Computed values

Calculations on a Zr–Zr defect pair (ZrSi–ZrSi) in low quartz (O2Si) (N↑ − N↓ equivalent to 1 μB at q = +1 and 0 μB at q = 0) with HISS + one-dimensional multiphonon theory with HSE06 coupling (remark: it has rearranged away from the named sites; the pair isn't bound at some charges; one vibration describes it poorly; other routes probably dominate; such values missed their lab check badly, and real capture can be far faster) yield a hole-capture cross section of the 0 charge state at 300 K, direct multiphonon process of 7.1e-17 cm². With HSE06 + one-dimensional multiphonon theory, we obtain for a Zr-on-Y substitution (ZrY) in cubic O3Y2 (space group No. 206) (Y site, CN = 6 (O), d_avg = 2.28 Å, M = 0 μB (q = +1), 1 μB (q = 0), metastable at q = +1) (remark: from an extrapolated curve; near or past the s-wave limit, so it only shows fast capture; such values missed their lab check badly, and real capture can be far faster) an electron capture cross section by direct multiphonon emission at 300 K for the defect in charge state +1 of 6.7e-14 cm², an electron capture cross section by direct multiphonon emission at 150 K for the defect in charge state +1 of 8e-14 cm², an electron capture cross section by direct multiphonon emission at 450 K for the defect in charge state +1 of 6.2e-14 cm², an electron capture coefficient C_n at 300 K by direct multiphonon capture, initial charge state +1 of 1.1e-06 cm³/s and an activation energy of the electron capture cross-section near 300 K, charge state +1 of 0.00 eV. With HSE06 + one-dimensional multiphonon theory, we obtain for a W–Zn defect pair (WIn–ZnGa) in GaInO4Zn (space group No. 10) (with an ordered cation distribution, In sublattice site surrounded by 6 O at 2.19 Å on average, net spin moment 1 μB when the charge is +1 and 2 μB when it is 0, in a metastable geometry when it is +1) (remark: other routes probably dominate; such values missed their lab check badly, and real capture can be far faster) an electron capture cross section by direct multiphonon emission at 300 K for the defect in charge state +1 of 1.6e-17 cm², an electron capture cross section by direct multiphonon emission at 150 K for the defect in charge state +1 of 1.4e-18 cm², an electron capture cross section by direct multiphonon emission at 450 K for the defect in charge state +1 of 5.3e-17 cm², an electron capture coefficient C_n at 300 K by direct multiphonon capture, initial charge state +1 of 3.8e-10 cm³/s and an activation energy of the electron capture cross-section near 300 K, charge state +1 of 0.09 eV. With r2SCAN + one-dimensional multiphonon theory with HSE06 coupling, we obtain for a Ta-on-Ga substitution (TaGa) in beta-Ga2O3 (6-fold O-coordinated Ga site, mean distance 2.00 Å, total magnetic moment 0 μB for q = +2 and 1 μB for q = +1) (remark: one charge would lose its carrier to a band; from an extrapolated curve; other routes probably dominate; such values missed their lab check badly, and real capture can be far faster) an electron capture cross section by direct multiphonon emission at 300 K for the defect in charge state +2 of 1.3e-16 cm². With DD-r2SCAN + one-dimensional multiphonon theory with HSE06 coupling, we obtain for a F–Mn defect pair (FN–MnGa) in GaN (N↑ − N↓ equivalent to 4 μB at q = +2 and 5 μB at q = +1) (remark: other routes probably dominate; such values missed their lab check badly, and real capture can be far faster) an electron capture cross section by direct multiphonon emission at 300 K for the defect in charge state +2 of 2.1e-24 cm². Calculations on a Ge–vacancy defect pair (GeSi–VC) in 4H-CSi (space group No. 186) (at the h site of Si and the k site of C, spin moment 1 μB in charge state +1 and 0 μB in charge state 0) with HSE06 + one-dimensional multiphonon theory (remark: such values missed their lab check badly, and real capture can be far faster) yield a hole-capture cross section of the 0 charge state at 300 K, direct multiphonon process of 1.7e-18 cm², a hole-capture cross section of the 0 charge state at 150 K, direct multiphonon process of 7.1e-19 cm², a hole-capture cross section of the 0 charge state at 450 K, direct multiphonon process of 4.8e-18 cm², a hole capture coefficient C_p at 300 K by direct multiphonon capture, initial charge state 0 of 1.6e-11 cm³/s and an E_a of the hole-capture cross-section σ_p(T) around 300 K (initial charge state q = 0) of 0.05 eV. With DD-r2SCAN + one-dimensional multiphonon theory with HSE06 coupling, we obtain for a Se-on-O substitution (SeO) in monoclinic O2Zr (3-fold Zr-coordinated O site, mean distance 2.09 Å, total magnetic moment 1 μB for q = +1 and 0 μB for q = 0) (remark: it has rearranged away from the named sites; one charge is never the lowest (negative U); the host also self-traps holes; from an extrapolated curve; such values missed their lab check badly, and real capture can be far faster) a hole-capture cross section of the 0 charge state at 300 K, direct multiphonon process of 8.3e-22 cm². Calculations on a N–Ta defect pair (NO–TaHf) in baddeleyite-type HfO2 (4-fold Hf-coordinated O site, mean distance 2.20 Å, total magnetic moment 1 μB for q = -1 and 2 μB for q = -2) with HSE06 + one-dimensional multiphonon theory (remark: the pair isn't bound at some charges; such values missed their lab check badly, and real capture can be far faster) yield an electron capture cross section by direct multiphonon emission at 300 K for the defect in charge state -1 of 4.6e-19 cm², an electron capture cross section by direct multiphonon emission at 150 K for the defect in charge state -1 of 5.5e-20 cm², an electron capture cross section by direct multiphonon emission at 450 K for the defect in charge state -1 of 1.5e-18 cm², an electron capture coefficient C_n at 300 K by direct multiphonon capture, initial charge state -1 of 4.3e-12 cm³/s and an activation energy of the electron capture cross-section near 300 K, charge state -1 of 0.08 eV. With DD-r2SCAN + one-dimensional multiphonon theory with HSE06 coupling, we obtain for Te on Si's site next to interstitial C in diamond cubic Si (space group Fd-3m) (net spin 1 μB at charge +1 and 0 μB at charge 0) (remark: from an extrapolated curve; other routes probably dominate; such values missed their lab check badly, and real capture can be far faster) an electron capture cross section by direct multiphonon emission at 300 K for the defect in charge state +1 of 7e-21 cm² and a hole-capture cross section of the 0 charge state at 300 K, direct multiphonon process of 4.7e-21 cm². With r2SCAN + one-dimensional multiphonon theory with HSE06 coupling, we obtain for an Al self-interstitial (Al_{i}) in AlN (spin-polarized, total moment 1 μB at charge state 0 and 0 μB at charge state -1, not the lowest-energy structure but a metastable one at charge state -1) (remark: depends on where the coupling is taken; such values missed their lab check badly, and real capture can be far faster) an electron capture cross section by direct multiphonon emission at 300 K for the defect in charge state 0 of 8.4e-20 cm². With HSE06 + one-dimensional multiphonon theory, we obtain for a Si-on-Al substitution (SiAl) in α-Al2O3 (N↑ − N↓ equivalent to 0 μB at q = +1 and 1 μB at q = 0) (remark: one charge is never the lowest (negative U); from an extrapolated curve; other routes probably dominate; such values missed their lab check badly, and real capture can be far faster) an electron capture cross section by direct multiphonon emission at 300 K for the defect in charge state +1 of 7e-19 cm², an electron capture cross section by direct multiphonon emission at 150 K for the defect in charge state +1 of 1.2e-21 cm², an electron capture cross section by direct multiphonon emission at 450 K for the defect in charge state +1 of 2.6e-17 cm², an electron capture coefficient C_n at 300 K by direct multiphonon capture, initial charge state +1 of 1.3e-11 cm³/s and an activation energy of the electron capture cross-section near 300 K, charge state +1 of 0.25 eV. Calculations on a vanadium-on-Sn substitution in tetragonal rutile O2Sn (N↑ − N↓ equivalent to 1 μB at q = +2 and 0 μB at q = +1) with HSE06 + one-dimensional multiphonon theory (remark: the carrier changes its orbital on the way; from an extrapolated curve; such values missed their lab check badly, and real capture can be far faster) yield a hole-capture cross section of the +1 charge state at 300 K, direct multiphonon process of 2.4e-21 cm², a hole-capture cross section of the +1 charge state at 450 K, direct multiphonon process of 8.3e-20 cm², a hole capture coefficient C_p at 300 K by direct multiphonon capture, initial charge state +1 of 2.4e-14 cm³/s and an E_a of the hole-capture cross-section σ_p(T) around 300 K (initial charge state q = +1) of 0.26 eV.